Simulation summary

Bi3FeO (space group Pm-3m), on the lattice of Bi3GaO
functional: r2SCAN meta-GGA
density of states within about 0.2 eV of the Fermi energy: 0.970 states/eV per atom
spin polarization ratio near the Fermi energy: -23.07 %
largest local magnetic moment (spin contribution): 3.431 μB

NiSi2P3 (space group Imm2), +3% uniaxial strain along [100]
functional: DFT (PBEsol)
density of states within about 0.2 eV of the Fermi energy: 0.279 states/eV per atom
σ_uniaxial (tensile > 0): 3.495 GPa

TaCrMn (space group Imma, orthorhombic)
functional: WC
density of states within about 0.2 eV of the Fermi energy: 1.217 states/eV per atom
spin polarization ratio near the Fermi energy: 20.04 %
largest local magnetic moment (spin contribution): 1.041 μB

Ba₄MgAl (space group P4/mmm, tetragonal)
functional: SCAN+rVV10
density of states within about 0.2 eV of the Fermi energy: 0.775 states/eV per atom